Computed values

We ran DFT-r2SCAN on the (100) surface of In2Sn5 (Immm) (8.4 Å film) and found that its work function is 4.1 eV.
We ran r2SCAN+D3(BJ)+SOC on AgYMg<sub>2</sub> (110) (F-43m) (t<sub>film</sub> = 12.4 Å) and found that its work function is 3.5 eV.
We ran DFT-HSE06 on a (100)-oriented film of Ti<sub>2</sub>HfO (thickness: approx. 9 Å, indexing: ordered cell, substitution: Mo for outermost Ti) and found that its work function is 3.9 eV.
We ran DFT-HSE06 on the (100) surface of Y4ScSb5 (I4/m) (14.4 Å film) and found that its work function is 4.1 eV.
When a 2D sheet of WNb<sub>3</sub>Se<sub>8</sub> (Cm) (thickness of 2 layers) is calculated with vdW-DF2, the work function is 5.8 eV.
We ran DFT-r2SCAN on PtLa<sub>2</sub>Ba (11-20) (R-3m) (t<sub>film</sub> = 6.3 Å) and found that its work function is 2.7 eV.
We ran DFT-HSE06 on NiSc<sub>2</sub>Mg (110) (P4/mmm) (t<sub>film</sub> = 9.0 Å) and found that its work function is 3.3 eV.
When YLa<sub>2</sub>Mg (100) (C2/m) (t<sub>film</sub> = 5.2 Å) is calculated with DFT-r2SCAN, the work function is 3.0 eV.